Q: What does DFT (PBEsol) give for Si-doped wurtzite AlN with Si on 6.25% of cation sites and charge-compensating vacancies on 2.08% of cation sites (0 GPa, one Al<sub>44</sub>Si<sub>3</sub>N<sub>48</sub> quasirandom supercell, spatially uniform +P to −P switching through P6_3/mmc) (remark: the same calculation in r2SCAN+rVV10 missed its lab check; real films switch at far lower fields)?
A: The ideal coercive field from the steepest point of the switching energy profile, forward is 27.0 MV/cm and the homogeneous-switching coercive field from the path's steepest slope, backward is 27.1 MV/cm.

Task: estimate the DFT (PBEsol) result for Pca2₁ Hf<sub>0.5</sub>Zr<sub>0.5</sub>O<sub>2</sub> with 6.25% Y on cation sites, compensated by vacancies on 1.56% of O sites ((111) film with ε<sub>xx</sub> = ε<sub>yy</sub> = 0% in the film plane, one Hf<sub>15</sub>Zr<sub>15</sub>Y<sub>2</sub>O<sub>63</sub> SQS supercell, homogeneous reversal, former spacer layers carrying the polarization afterwards and former polar layers acting as spacers) (remark: the same calculation in r2SCAN+rVV10 missed its lab check; real films switch at far lower fields).
Answer: ideal coercive field from the steepest point of the switching energy profile, forward 10.5 MV/cm and homogeneous-switching coercive field from the path's steepest slope, backward 8.1 MV/cm

Task: estimate the r²SCAN+rVV10 result for polar orthorhombic (Pca21) Hf<sub>0.5</sub>Zr<sub>0.5</sub>O<sub>2</sub> with Nb on 12.5% of the cation sites and N on 6.25% of the anion sites (σ = 0, one Hf<sub>14</sub>Zr<sub>14</sub>Nb<sub>4</sub>O<sub>60</sub>N<sub>4</sub> SQS supercell, coherent polarization reversal with polar/spacer layer exchange) (remark: this method missed its lab check; another path to the same state is lower; real films switch at far lower fields).
Answer: ideal coercive field from the steepest point of the switching energy profile, forward 14.4 MV/cm and homogeneous-switching coercive field from the path's steepest slope, backward 11.4 MV/cm

Q: What does DFT (PBEsol) give for wurtzite AlN with Mg on 16.7% of the cation sites and Hf on 16.7% of the cation sites (stress-free, one quasi-random Al32Mg8Hf8N48 cell, uniform polarization reversal through the layered hexagonal structure) (remark: the same calculation in r2SCAN+rVV10 missed its lab check; real films switch at far lower fields)?
A: The ideal coercive field from the steepest point of the switching energy profile, forward is 11.8 MV/cm and the homogeneous-switching coercive field from the path's steepest slope, backward is 11.6 MV/cm.

Q: What does r²SCAN+rVV10 give for Pca2_1 HfO<sub>2</sub>:(La,Al) with 3.12% La and 3.12% Al on the cation sublattice and 1.56% charge-compensating V_O on the O sublattice (stress-free, one Hf<sub>30</sub>LaAlO<sub>63</sub> SQS, homogeneous ferroelectric reversal, oxygen shifting across the cation planes via the Pbcm phase) (remark: this method missed its lab check; real films switch at far lower fields)?
A: The ideal coercive field from the steepest point of the switching energy profile, forward is 18.4 MV/cm and the homogeneous-switching coercive field from the path's steepest slope, backward is 16.0 MV/cm.

Q: What does r²SCAN+rVV10 give for GaN (wurtzite), Lu content 8.33% of cation sites (biaxially strained (+2%) (0001) film, single Ga<sub>44</sub>Lu<sub>4</sub>N<sub>48</sub> SQS, coherent polarization reversal through the layered hexagonal phase) (remark: this method missed its lab check; real films switch at far lower fields)?
A: The ideal coercive field from the steepest point of the switching energy profile, forward is 33.9 MV/cm and the homogeneous-switching coercive field from the path's steepest slope, backward is 34.0 MV/cm.

Task: estimate the DFT (LDA) result for wurtzite Al0.67Sc0.33N with Ge on 6.25% of the cation sites and compensating vacancies on 2.08% of the cation sites (stress-free, one quasi-random Al28Sc16Ge3N48 cell, uniform polarization reversal through the layered hexagonal structure) (remark: the same calculation in r2SCAN+rVV10 missed its lab check; real films switch at far lower fields).
Answer: ideal coercive field from the steepest point of the switching energy profile, forward 10.5 MV/cm and homogeneous-switching coercive field from the path's steepest slope, backward 11.3 MV/cm

Task: estimate the DFT (r2SCAN) result for AlN (wurtzite), In content 33.3% of cation sites (0 GPa, one Al<sub>32</sub>In<sub>16</sub>N<sub>48</sub> quasirandom supercell, spatially uniform +P to −P switching through P6_3/mmc) (remark: the same calculation in r2SCAN+rVV10 missed its lab check; real films switch at far lower fields).
Answer: ideal coercive field from the steepest point of the switching energy profile, forward 37.4 MV/cm and homogeneous-switching coercive field from the path's steepest slope, backward 37.8 MV/cm

Q: What does DFT (LDA) give for the wurtzite polymorph of GaN with 2.08 vacancies per 100 cation sites charge-balanced by 2.08 vacancies per 100 N sites (mechanically free, Ga<sub>47</sub>N<sub>47</sub> cell, homogeneous polarity inversion along the layered hexagonal pathway) (remark: the same calculation in r2SCAN+rVV10 missed its lab check; real films switch at far lower fields)?
A: The ideal coercive field from the steepest point of the switching energy profile, forward is 40.1 MV/cm and the homogeneous-switching coercive field from the path's steepest slope, backward is 39.9 MV/cm.

Q: What does r²SCAN+rVV10 give for Pca2₁ ZrO<sub>2</sub> with 3.12% Cd on cation sites, compensated by vacancies on 1.56% of O sites (stress-free, one Zr<sub>31</sub>CdO<sub>63</sub> SQS, homogeneous ferroelectric reversal, oxygen shifting across the cation planes via the Pbcm phase) (remark: this method missed its lab check; real films switch at far lower fields)?
A: The ideal coercive field from the steepest point of the switching energy profile, forward is 14.2 MV/cm and the homogeneous-switching coercive field from the path's steepest slope, backward is 14.2 MV/cm.

Task: estimate the DFT (PBEsol) result for wz-AlN:Ca,Ta with 25% Ca and 12.5% Ta as percentages of all cation sites (0 GPa, one Al<sub>30</sub>Ca<sub>12</sub>Ta<sub>6</sub>N<sub>48</sub> quasirandom supercell, spatially uniform +P to −P switching through P6_3/mmc) (remark: the same calculation in r2SCAN+rVV10 missed its lab check; real films switch at far lower fields).
Answer: ideal coercive field from the steepest point of the switching energy profile, forward 16.4 MV/cm and homogeneous-switching coercive field from the path's steepest slope, backward 13.6 MV/cm

Task: estimate the DFT (LDA) result for polar orthorhombic (Pca21) ZrO2 with Sn on 18.8% of the cation sites (stress-free, one quasi-random Zr26Sn6O64 cell, uniform polarization reversal with oxygen crossing the cation planes, through Pbcm) (remark: the same calculation in r2SCAN+rVV10 missed its lab check; real films switch at far lower fields).
Answer: ideal coercive field from the steepest point of the switching energy profile, forward 13.6 MV/cm and homogeneous-switching coercive field from the path's steepest slope, backward 13.7 MV/cm

Task: estimate the DFT (LDA) result for AlN (wurtzite), B content 16.7% of cation sites (biaxially strained (+2%) (0001) film, single Al<sub>40</sub>B<sub>8</sub>N<sub>48</sub> SQS, coherent polarization reversal through the layered hexagonal phase) (remark: the same calculation in r2SCAN+rVV10 missed its lab check; real films switch at far lower fields).
Answer: ideal coercive field from the steepest point of the switching energy profile, forward 31.1 MV/cm and homogeneous-switching coercive field from the path's steepest slope, backward 31.0 MV/cm

Q: What does DFT (r2SCAN) give for Pca2_1 HfO<sub>2</sub>:(Gd,Ti) with 12.5% Gd and 6.25% Ti on the cation sublattice and 3.12% charge-compensating V_O on the O sublattice (stress-free, one Hf<sub>26</sub>Gd<sub>4</sub>Ti<sub>2</sub>O<sub>62</sub> SQS, homogeneous ferroelectric reversal, oxygen shifting across the cation planes via the Pbcm phase) (remark: the same calculation in r2SCAN+rVV10 missed its lab check; the polar phase is strongly distorted; real films switch at far lower fields)?
A: The ideal coercive field from the steepest point of the switching energy profile, forward is 16.7 MV/cm and the homogeneous-switching coercive field from the path's steepest slope, backward is 26.4 MV/cm.

Q: What does r²SCAN+rVV10 give for Si-doped polar orthorhombic ZrO<sub>2</sub> (Pca2₁) with Si on 6.25% of cation sites ((111) film with ε<sub>xx</sub> = ε<sub>yy</sub> = +1% in the film plane, one Zr<sub>30</sub>Si<sub>2</sub>O<sub>64</sub> SQS supercell, homogeneous reversal, former spacer layers carrying the polarization afterwards and former polar layers acting as spacers) (remark: this method missed its lab check; the polar phase is strongly distorted; real films switch at far lower fields)?
A: The ideal coercive field from the steepest point of the switching energy profile, forward is 7.6 MV/cm and the homogeneous-switching coercive field from the path's steepest slope, backward is 21.4 MV/cm.

Task: estimate the DFT (r2SCAN) result for Ge-doped polar orthorhombic Hf<sub>0.5</sub>Zr<sub>0.5</sub>O<sub>2</sub> (Pca2₁) with Ge on 6.25% of cation sites (biaxially strained (-1%) (001) film, single Hf<sub>15</sub>Zr<sub>15</sub>Ge<sub>2</sub>O<sub>64</sub> SQS, coherent polarization reversal, O-crossing path through Pbcm (cation planes traversed)) (remark: the same calculation in r2SCAN+rVV10 missed its lab check; real films switch at far lower fields).
Answer: ideal coercive field from the steepest point of the switching energy profile, forward 18.1 MV/cm and homogeneous-switching coercive field from the path's steepest slope, backward 18.5 MV/cm

Q: What does DFT (PBEsol) give for ZnO (wurtzite), Ca content 33.3% of cation sites (0 GPa, one Zn<sub>32</sub>Ca<sub>16</sub>O<sub>48</sub> quasirandom supercell, spatially uniform +P to −P switching through P6_3/mmc) (remark: the same calculation in r2SCAN+rVV10 missed its lab check; real films switch at far lower fields)?
A: The ideal coercive field from the steepest point of the switching energy profile, forward is 9.7 MV/cm and the homogeneous-switching coercive field from the path's steepest slope, backward is 9.8 MV/cm.

Task: estimate the r²SCAN+rVV10 result for wurtzite ZnO with Mg on 50% of the cation sites ((0001) film at -3% biaxial strain, one quasi-random Zn24Mg24O48 cell, uniform polarization reversal through the layered hexagonal structure) (remark: this method missed its lab check; real films switch at far lower fields).
Answer: ideal coercive field from the steepest point of the switching energy profile, forward 40.2 MV/cm and homogeneous-switching coercive field from the path's steepest slope, backward 39.8 MV/cm

Q: What does r²SCAN+rVV10 give for Gd- and Ta-codoped o-HfO<sub>2</sub> (Pca2₁), Gd at 6.25% and Ta at 6.25% of the cation sublattice (stress-free, one Hf<sub>28</sub>Gd<sub>2</sub>Ta<sub>2</sub>O<sub>64</sub> SQS, homogeneous ferroelectric reversal, oxygen shifting across the cation planes via the Pbcm phase) (remark: this method missed its lab check; real films switch at far lower fields)?
A: The ideal coercive field from the steepest point of the switching energy profile, forward is 17.4 MV/cm and the homogeneous-switching coercive field from the path's steepest slope, backward is 17.3 MV/cm.

Q: What does DFT (r2SCAN) give for wz-GaN:Zn,Si with 12.5% Zn and 12.5% Si as percentages of all cation sites (0 GPa, one Ga<sub>36</sub>Zn<sub>6</sub>Si<sub>6</sub>N<sub>48</sub> quasirandom supercell, spatially uniform +P to −P switching through P6_3/mmc) (remark: the same calculation in r2SCAN+rVV10 missed its lab check; real films switch at far lower fields)?
A: The ideal coercive field from the steepest point of the switching energy profile, forward is 42.3 MV/cm and the homogeneous-switching coercive field from the path's steepest slope, backward is 42.0 MV/cm.

Q: What does r²SCAN+rVV10 give for wurtzite AlN with Zn on 4.17% of the cation sites and Ta on 2.08% of the cation sites (stress-free, one quasi-random Al45Zn2TaN48 cell, uniform polarization reversal through the layered hexagonal structure) (remark: this method missed its lab check; real films switch at far lower fields)?
A: The ideal coercive field from the steepest point of the switching energy profile, forward is 29.0 MV/cm and the homogeneous-switching coercive field from the path's steepest slope, backward is 28.9 MV/cm.

Task: estimate the r²SCAN+rVV10 result for polar orthorhombic (Pca21) ZrO2 with Sc on 6.25% of the cation sites and compensating vacancies on 1.56% of the O sites (stress-free, one quasi-random Zr30Sc2O63 cell, uniform polarization reversal through the tetragonal structure) (remark: this method missed its lab check; real films switch at far lower fields).
Answer: ideal coercive field from the steepest point of the switching energy profile, forward 8.5 MV/cm and homogeneous-switching coercive field from the path's steepest slope, backward 7.8 MV/cm

Task: estimate the DFT (PBEsol) result for Y-substituted polar orthorhombic ZrO<sub>2</sub> with Y on 6.25% of cation sites, having compensating vacancies on 1.56% and uncompensated vacancies on 1.56% of its O sites (zero stress, one Zr<sub>30</sub>Y<sub>2</sub>O<sub>62</sub> SQS supercell, coherent switching path through the t-phase) (remark: the same calculation in r2SCAN+rVV10 missed its lab check; real films switch at far lower fields).
Answer: ideal coercive field from the steepest point of the switching energy profile, forward 7.2 MV/cm and homogeneous-switching coercive field from the path's steepest slope, backward 5.8 MV/cm

Q: What does DFT (LDA) give for Sn-doped polar orthorhombic ZrO<sub>2</sub> (Pca2₁) with Sn on 12.5% of cation sites (stress-free, one Zr<sub>28</sub>Sn<sub>4</sub>O<sub>64</sub> SQS, homogeneous ferroelectric reversal, oxygen shifting across the cation planes via the Pbcm phase) (remark: the same calculation in r2SCAN+rVV10 missed its lab check; real films switch at far lower fields)?
A: The ideal coercive field from the steepest point of the switching energy profile, forward is 13.8 MV/cm and the homogeneous-switching coercive field from the path's steepest slope, backward is 13.9 MV/cm.

Q: What does DFT (r2SCAN) give for Al<sub>0.67</sub>Sc<sub>0.33</sub>N (wurtzite), In content 4.17% of cation sites (0 GPa, one Al<sub>30</sub>Sc<sub>16</sub>In<sub>2</sub>N<sub>48</sub> quasirandom supercell, spatially uniform +P to −P switching through P6_3/mmc) (remark: the same calculation in r2SCAN+rVV10 missed its lab check; real films switch at far lower fields)?
A: The ideal coercive field from the steepest point of the switching energy profile, forward is 14.3 MV/cm and the homogeneous-switching coercive field from the path's steepest slope, backward is 14.7 MV/cm.

Q: What does DFT (r2SCAN) give for polar orthorhombic (Pca21) ZrO<sub>2</sub> with Al on 3.12% of the cation sites and F on 1.56% of the anion sites (stress-free, one Zr<sub>31</sub>AlO<sub>63</sub>F SQS, homogeneous ferroelectric reversal, oxygen shifting across the cation planes via the Pbcm phase) (remark: the same calculation in r2SCAN+rVV10 missed its lab check; real films switch at far lower fields)?
A: The ideal coercive field from the steepest point of the switching energy profile, forward is 13.2 MV/cm and the homogeneous-switching coercive field from the path's steepest slope, backward is 13.2 MV/cm.

Q: What does DFT (LDA) give for polar orthorhombic (Pca21) HfO2 with Si on 6.25% of the cation sites ((001) film at -2% biaxial strain, one quasi-random Hf30Si2O64 cell, uniform polarization reversal with oxygen crossing the cation planes, through Pbcm) (remark: the same calculation in r2SCAN+rVV10 missed its lab check; real films switch at far lower fields)?
A: The ideal coercive field from the steepest point of the switching energy profile, forward is 19.5 MV/cm and the homogeneous-switching coercive field from the path's steepest slope, backward is 18.6 MV/cm.

Task: estimate the r²SCAN+rVV10 result for polar orthorhombic (Pca21) HfO2 with La on 6.25% of the cation sites and compensating vacancies on 1.56% of the O sites (stress-free, one quasi-random Hf30La2O63 cell, uniform polarization reversal through the tetragonal structure) (remark: this method missed its lab check; the tetragonal structure is distorted; real films switch at far lower fields).
Answer: ideal coercive field from the steepest point of the switching energy profile, forward 20.1 MV/cm and homogeneous-switching coercive field from the path's steepest slope, backward 10.7 MV/cm

Q: What does r²SCAN+rVV10 give for Pca2₁ Hf<sub>0.5</sub>Zr<sub>0.5</sub>O<sub>2</sub> with 3.12% Ca on cation sites, compensated by vacancies on 1.56% of O sites (σ = 0, one Zr<sub>16</sub>Hf<sub>15</sub>CaO<sub>63</sub> SQS supercell, coherent polarization reversal with polar/spacer layer exchange) (remark: this method missed its lab check; another path to the same state is lower; real films switch at far lower fields)?
A: The ideal coercive field from the steepest point of the switching energy profile, forward is 17.1 MV/cm and the homogeneous-switching coercive field from the path's steepest slope, backward is 12.3 MV/cm.

Q: What does DFT (LDA) give for Pca2₁ ZrO<sub>2</sub> with 6.25% Gd on cation sites, compensated by vacancies on 1.56% of O sites ((111) layer under equibiaxial strain of +1%, one Zr<sub>30</sub>Gd<sub>2</sub>O<sub>63</sub> special quasi-random cell, domain-wall-free polarization reversal through the tetragonal phase) (remark: the same calculation in r2SCAN+rVV10 missed its lab check; the tetragonal structure is distorted; real films switch at far lower fields)?
A: The ideal coercive field from the steepest point of the switching energy profile, forward is 8.2 MV/cm and the homogeneous-switching coercive field from the path's steepest slope, backward is 7.8 MV/cm.

Q: What does DFT (PBEsol) give for wurtzite GaN with Sc on 25% of the cation sites ((0001) film at -2% biaxial strain, one quasi-random Ga36Sc12N48 cell, uniform polarization reversal through the layered hexagonal structure) (remark: the same calculation in r2SCAN+rVV10 missed its lab check; real films switch at far lower fields)?
A: The ideal coercive field from the steepest point of the switching energy profile, forward is 36.2 MV/cm and the homogeneous-switching coercive field from the path's steepest slope, backward is 37.0 MV/cm.

Task: estimate the DFT (PBEsol) result for polar orthorhombic HfO<sub>2</sub> containing Zr on 50% of the cation sites in a planar arrangement, adjacent cation planes normal to the b axis being filled in turn (stress-free Hf<sub>16</sub>Zr<sub>16</sub>O<sub>64</sub> supercell, uniform ferroelectric switching through the tetragonal phase) (remark: the same calculation in r2SCAN+rVV10 missed its lab check; real films switch at far lower fields).
Answer: ideal coercive field from the steepest point of the switching energy profile, forward 14.4 MV/cm and homogeneous-switching coercive field from the path's steepest slope, backward 14.4 MV/cm